DFT results

* Zr2GeSi2 [C2/c]: GGA-PBEsol average volume per atom 16.9 Å³/atom
* rhombohedral Sr2MgN6C6O6 [R-3, #148]: HISS average volume per atom 10.5 Å³/atom
* rhombohedral Cu2InSnSb2 [R3m, #160]: PET-OMat-S (machine-learned potential) (remark: doubtful: it relaxed to a cell whose proportions differ from the given one's by over 8%) average volume per atom 23.0 Å³/atom
* tetragonal TiCu2Ga [P4/mmm, #123]: HSEsol (remark: doubtful: it relaxed to a cell whose proportions differ from the given one's by over 8%) average volume per atom 13.6 Å³/atom
* PtMgIn [F-43m]: MS-PBEl average volume per atom 21.1 Å³/atom
* orthorhombic TaVAl [Imma, #74]: HSE average volume per atom 15.3 Å³/atom
* tetragonal MgPt2In [I4/mmm, #139], -3% biaxial strain in the (001) plane: r2SCAN-L average volume per atom 16.3 Å³/atom
* TiVSeTe3 [P3m1]: rVV10 average volume per atom 26.2 Å³/atom